DFT results

formula; symmetry; system; method; remark; result
the reaction Ru(acac)2(CO)2* → Ru(acac)(CO)2* + acac* on Al-terminated RuAl(100) precovered with 2.5 CH3 per nm²; -; 1.61 nm² cell, acac: acetylacetonate; rev-vdW-DF2; -; "TS Ru···O distance (bond cleavage) 3.01 Å; ν‡ (magnitude of the imaginary frequency, fixed slab) 69 1/cm; net atomic Bader charges summed over the adsorbate in the transition state -2.80 e; ZPVE correction to the forward barrier height -0.05 eV"
transition state 2 in the aqueous-phase scission of the Ga-O bond of GaF2(H2O)-OGa(OH)2(H2O), a cluster model of Ga2O3, by intact-O-O H2O2; -; "3 further explicit waters, etchant at 1 mol/L, a path on which the metal first binds the new group; at this point: Ga-O breaks"; ωB97M-V/SMD//B3LYP-D4; -; WBI(Ga–O_leaving) 0.09
amorphous indium zinc oxide (1:1 In:Zn) with one O replaced by F; -; at an O site originally bonded to Zn at 1.93 Å, In at 2.11 Å, In at 2.13 Å, In at 2.62 Å; HSE06 (relaxed in HSE06); "a learned potential made the glass; not checked against measurements; one site in one model"; Fermi level, counted upwards from the conduction band minimum, at which the ion takes two electrons and parts into a neutral O vacancy and a distant ion (charge +1) 0.59 eV
amorphous multicomponent oxide with In, Ga and Zn cations in a mole ratio of 1:2:1; -; "In atom (neighbours O at 2.09, 2.17, 2.18, 2.19 and 2.25 Å; nearest metal Ga at 3.06 Å; 3.38 Å from the defect) at interstitial H (charge +1; as a hydroxyl; nearest metals Ga at 2.4 Å, Ga at 2.5 Å, In at 2.6 Å, Ga at 2.7 Å and In at 3.0 Å)"; r2SCAN ΔSCF; "not checked against measurements; a learned potential made the glass; without the cell's charged background, about 0.2 eV higher per unit of positive charge"; In 3d XPS binding energy shift vs. the mean over In atoms in the defect-free film 0.67 eV
diamond-cubic Ge; -; In–vacancy pair (V_Ge–In_Ge), at the measured lattice, charge -2, spin 1/2, about C2h symmetry, nucleus: Ge with 4 Ge at 2.45 to 2.48 Å, 4.16 Å from the atom with the most spin, mean of 4 alike; DD-PBE0 on HSE06 geometries; "probably depends on the cell's size; sensitive to the k-mesh"; local spin population from Voronoi analysis 0.010 electrons
fluorine-terminated (0001) surface of α-quartz SiO2 (9.7 F atoms per nm²); -; "etch step (*O)SiF3 + H2O(g) → *OH + SiF3(OH)(g) (H2O breaking the last Si-O back bond; once the site has reacted with 1 HF), 1.44 nm² cell"; r2SCAN+rVV10; charges from the smooth valence density; "Bader charge QB (reacting Si, TS) 3.29 e; Bader charge QB (reacting H, TS) 0.68 e"
Nb on Zr's site in amorphous ZrB2; -; mean over sites; PBEsol on r2SCAN geometries; "not checked against measurements; a learned potential made the glass; sites were chosen for an easy hop of the host's atom"; "energy gained on bringing a Zr vacancy from far away to a neighbouring site -0.06 eV; Em into a neighbouring V_Zr 2.03 eV; Q − Q_self for the vacancy hop, with Zr as the self-diffusing atom (barrier difference less binding) 0.69 eV"
amorphous multicomponent oxide with In, Ga and Zn cations in a mole ratio of 2:1:3; -; O atom (bonded to 2 In and 2 Zn at 1.94 to 2.47 Å), defect-free, quenched sample 6; LAK on r2SCAN geometries; "such values missed their lab check; a learned potential made the glass"; ¹⁷O quadrupolar coupling constant C_Q -2.73 MHz
HfC; Fm-3m; Rh migration by the vacancy mechanism, on C's site, paired with a vacancy of C; DFT-r2SCAN; -; "rhodium Bader net charge in the minimum-energy state -1.58 e; μ(Rh) in the lowest-energy state 0 μB; relaxation volume in the lowest-energy state 15.1 Å3; minimum Rh-Hf distance in the ground state 2.42 Å"
vanadium nitride V2N; P-31m, #162; interstitial C atom, another low site, C takes a site of N and pushes that atom out, C next to 6 V, host N displaced off the lattice sites, 0.02 Å from the nearest ideal N site; DFT-r2SCAN; rough, from a coarse k-mesh; Ω_rel 5.2 Å3
the reaction HI* → H* + I* on Si-terminated tetragonal WSi2(112) precovered with 6.4 I per nm²; -; 1.24 nm² cell; r2SCAN+rVV10//rev-vdW-DF2; "the same calculation in rev-vdW-DF2 missed its lab check on clean surfaces' barriers; the surface itself rearranges"; "activation energy from the adsorbed reactant 0.65 eV; reverse activation barrier from the separately adsorbed products 1.68 eV; ETS − E(gas-phase reactant) 0.34 eV; transition-state destabilisation relative to the clean surface, both energies referenced to the gas (positive = less stable) 0.72 eV"
zinc-blende CdTe; F-43m; Os on Cd's site, net spin 0 μB at charge +2 and 1 μB at charge +1; r2SCAN + one-dimensional multiphonon theory with HSE06 coupling; such values missed their lab check badly, and real capture can be far faster; hole trapping cross-section at room temperature, direct multiphonon mechanism, trap charge +1 before capture 4.2e-16 cm²
wurtzite AlN; P63mc; Mg on Al's site next to Zr on Al's site, charge +1, spin 1/2, about Cs symmetry, nucleus: Mg with 4 N at 1.99 to 2.18 Å, part of the defect, 2.18 Å from the atom with the most spin; PBEsol on HSE06 geometries; -; "CQ(²⁵Mg) 13.7 MHz; local spin population from Voronoi analysis 0.021 electrons"
amorphous In-Ga-Zn oxide (In:Ga:Zn = 5:1:6); -; "O vacancy with one H 4.0 Å away (charge 0; as H on metal; the missing O was bonded to 4 Zn; the metals nearest to the vacant site are Zn at 1.7 Å, Zn at 1.9 Å, Zn at 2.0 Å, In at 2.5 Å and Zn at 3.2 Å)"; DFT-r2SCAN; "not checked against measurements; a learned potential made the glass; it may ionize in a larger cell; this form is never the stable one in HSE06"; "square root of the second central moment of the full EPR spectrum due to In, Ga and H hyperfine interactions 24.2 mT; RMS field spread σB of the whole In, Ga and H EPR hyperfine pattern about its center of gravity (largest single-nucleus contribution excluded) 18.8 mT; spin PR (fraction of the ~160-atom supercell) 0.089"
single NbOF2 sheet adopting the NbOI2 crystal structure; -; in a form with no polar shift, on its own relaxed lattice; r2SCAN+rVV10; not checked against measurements; energy difference ΔE (this structure minus the polar one) 5.9 meV per 8-atom cell
bare (010)-oriented β-Ga2O3 surface; -; "F atom (in C4F5; bonded to C; F-C 1.39 Å; one of 4 alike) of reacted hexafluorobutadiene (split into F (on Ga) and C4F5 (on Ga and O)), coverage 0.73 per nm²"; r2SCAN ΔSCF on r2SCAN+rVV10 geometries; "not checked against measurements; the surface is metastable, as it has a lower form; other products may be lower"; "core-level F 1s binding-energy shift (relative to F bonded to C in gaseous C4F6, a weighted mean over 6 such atoms) -2.42 eV; initial-state part of the F 1s shift (relative to F bonded to C in gaseous C4F6, a weighted mean over 6 such atoms) -1.03 eV; final-state (screening) part of the F 1s shift (relative to F bonded to C in gaseous C4F6, a weighted mean over 6 such atoms) -1.39 eV"
Ti-O bond breaking by F⁻(aq) in TiO2 modeled as a Ti(OH)2F-OTi(OH)3 cluster; -; 3 further explicit waters, etchant at 1 mol/L, a path on which the metal first binds the new group; r2SCAN-D4/SMD//B3LYP-D4; "this method missed its lab check; includes the metal's uptake of water; the metal may hold too few waters; forms with a further bridge, which can be much lower, were left out"; "Gibbs free energy of association of the separated reactants into the reactant complex at 25 °C -16.4 kJ mol⁻¹; free energy of the Ti–F bond-forming transition state TS1 relative to the isolated reactants at 25 °C -1.1 kJ mol⁻¹; relative Gibbs energy ΔG of INT2 (bond uncleaved, incoming non-water group bound to the metal, 25 °C, separated reactants as zero) -20.4 kJ mol⁻¹"
ferroelectric LiNbO3; R3c, #161; substitutional Ti on the Li site; DFT-HSE06; "a less sure level; less sure for a partly filled d or f shell; a charge may not be stable; the host's gap is unsure; this method missed its lab check"; Ec − ε(2+/+) 0.56 eV
Si0.5Ge0.5(100)-(2×1) with one H on each dimer atom, then O added at 13.1 per nm²; -; recoil ejection of SiO2(OH)2 from the surface, kick along the outward normal to the group SiO2(OH)2 as a whole with ligands that it shared with its neighbours, which has 1 O-Ge and 1 O-Si bonds to the surface and whose Si lies 1.80 Å below the highest atom, 1.22 nm² cell at 0 K; r2SCAN molecular dynamics; "not checked against measurements; may be off, as the trajectory didn't conserve energy well; the threshold for a recoil of one of its atoms alone could be quite different"; recoil energy threshold for removal of Si as SiO(OH)2 12.1 eV
bare silicon (001) surface with a 2×1 reconstruction; -; band of the wag of SiH2 bonded to Cl and Ge (one mode per cell) at the reacting site after the step SiH3Cl(g) → SiH2Cl* + H* (at neighbouring atoms of two dimers in one row (bare Si and bare Ge)), 2.4 nm² cell; r2SCAN+rVV10; "not checked against measurements; the product may have lower forms"; infrared intensity I⊥ (per cell, field perpendicular to the surface plane) 110 km/mol
symmetric tilt boundary on the (30-31) plane of hcp hafnium, rotation axis [1-210]; -; -; PBEsol + Landauer transport; the same calculation in r2SCAN missed its lab check; "specific resistance (resistance × area) 2.80 fΩ m²; average probability of electron reflection 59.3 %; area-normalised Landauer conductance, G/A 0.2116 ×10¹⁵ S/m²"
bimolecular gas-phase exchange SiHCl2CH3 + Al(CH3)3 → SiCl2(CH3)2 + AlH(CH3)2; -; -; r2SCAN-D4//ωB97X-D3(BJ); not checked against measurements; enthalpy of the singlet transition state relative to the separated reactants at 298 K 69.2 kJ mol⁻¹
B-Nb2O5; C2/c; Co on Nb's site; DFT-HSE06; "less sure for a partly filled d or f shell; a charge may not be stable; the host's gap is unsure; this method missed its lab check"; "ε(4+/3+) − Ev 0.45 eV; Ec − ε(4+/3+) 3.63 eV"
amorphous Ga-Zn mixed oxide with a molar Ga-to-Zn ratio of 2:1; -; "O atom (bonded to 3 Ga; 2.76 Å from the defect) at an O vacancy holding one H (charge -1; as H on metal; the missing O was bonded to 2 Ga and 1 Zn; nearest metals Ga at 1.4 Å, Zn at 1.8 Å, Ga at 2.2 Å, Ga at 3.1 Å and Ga at 3.2 Å)"; DFT-r2SCAN; "such values missed their lab check; a learned potential made the glass; metals trap two of the electrons"; "¹⁷O quadrupolar coupling constant C_Q 6.10 MHz; quadrupolar asymmetry parameter ηQ 0.08"
freestanding (100)-oriented tetragonal Hf0.5Zr0.5O2 (P42/nmc) thin film with a thickness of 8 cation layers; -; indexed on a 3.6 × 3.6 × 5.2 Å cell, Hf and Zr in alternate planes, 1×2 cell, bare; r2SCAN+rVV10; "not checked against measurements; it may have no barrier to the lower form; only metastable"; "effective coordination number (ECoN) of cation layer 1 from the higher-vacuum-level surface 5.5; effective coordination number (ECoN) of cation layer 2 from the higher-vacuum-level surface 6.4; effective coordination number (ECoN) of cation layer 3 from the higher-vacuum-level surface 7.0; effective coordination number (ECoN) of cation layer 4 from the higher-vacuum-level surface 6.5; effective coordination number (ECoN) of cation layer 5 from the higher-vacuum-level surface 6.8; effective coordination number (ECoN) of cation layer 6 from the higher-vacuum-level surface 6.4"
tantalum nitride Ta4N5; I4/m, #87; interstitial C atom, most stable site, C next to 1 N, host N displaced off the lattice sites, C taken from diamond; DFT-r2SCAN; not checked against measurements; heat of solution without zero-point correction 3.02 eV
BN; F-43m, #216; interstitial Si atom, charge +2, no free-carrier scattering; HSE06 (partly with r2SCAN force constants) + T-matrix and Boltzmann transport; "the same calculation in r2SCAN missed its lab check on dopants that give free carriers; the defect's scattering is probably a little low; rough, as it's largely extrapolated to long waves; from a small supercell, whose images affect the defect strongly"; κL at room temperature with 1 × 10²¹ defects/cm³ 60.5 W/mK
rutile TiO2 with 1 Bi for Ti and 1 interstitial H in 16 formula units; -; lowest arrangement found, stress-free, space group P1, the ideal rutile cell's axes a ≤ b, single domain at 0 K and fixed strain; DFT-PBEsol; "the same calculation in r2SCAN+rVV10 missed its lab check; the rutile cell can't hold a distortion that may lower it; a very soft mode makes the permittivity uncertain along one axis; functionals disagree on how polar it is; the cell is polar, so this may be a frozen ferroelectric's response; undoped rutile TiO2 comes out much too soft"; "mean static relative permittivity 337; static dielectric constant ε0 in the a direction 179; b-axis static k value 245; static permittivity εc 590"
monoclinic HfO2; P2_1/c, #14; Mg–F complex (Mg_Hf–F_O), charge 0, spin 1/2, on the O site with 3 Hf at a mean 2.08 Å, about C1 symmetry, nucleus: Hf with 7 O at 2.03 to 2.22 Å, 2.17 Å from the atom with the most spin; DD-PBE0 on HSE06 geometries; this charge is never the stable one; local spin population from Voronoi analysis -0.011 electrons
GeSe2 in non-crystalline form; -; one NH3 molecule; rev-vdW-DF2 on r2SCAN+rVV10 geometries; "not checked against measurements; a learned potential made the glass; in some cells counted from a lower form of the glass"; solution energy E_sol at the lowest-energy site (gas-phase reference, negative = bound, median over 5 simulation cells) -0.64 eV
product complex of the gas-phase oxygen transfer Ir(hfac)(CO)2 + N2O → IrO(hfac)(CO)2 + N2; -; "singlet; hfac: hexafluoroacetylacetonate"; r2SCAN-D4//ωB97X-D3(BJ); "not checked against measurements; spin-contaminated"; relative enthalpy at 298 K (vs. separated reactants) 98.5 kJ mol⁻¹
diamond (C); -; substitutional Bi impurity, neutral, 1 unpaired electron, 1e20 defects/cm³; HSE06 (partly with r2SCAN force constants) + T-matrix and Boltzmann transport; "the same calculation in r2SCAN missed its lab check; leaves out scattering by the defect's spin or reorientation; from a small supercell, whose images affect the defect strongly"; "κL reduction at room temperature 85 %; defect contribution to the thermal resistivity at room temperature 2.2 m K/kW"